Computed values

1. CoCN2 (cobalt carbodiimide) [P63/mmc]: WC cell volume per atom 8.6 Å3/atom
2. AgInSSe [I212121]: DFT-r2SCAN cell volume per atom 26.2 Å3/atom
3. ZnB2O4 (zinc metaborate) [C2/c]: MS-B86bl cell volume per atom 8.6 Å3/atom
4. Ta2Nb7 [C2/m], -1% isotropic strain within the (100) plane: DFT-r2SCAN cell volume per atom 17.9 Å3/atom